First-principles data

When L12 Pt$_{3}$Ga (space group Pm$\bar{3}$m, No. 221) is calculated with DFT-HSE06 (remark: without LO-TO splitting), the ω$_{max}$(Γ) is 200 cm^-1. When NiAs-type aluminum phosphide (pressurized to 8 GPa) is calculated with DFT-HSE06 (remark: without LO-TO splitting), the ω$_{max}$(Γ) is 493 cm^-1.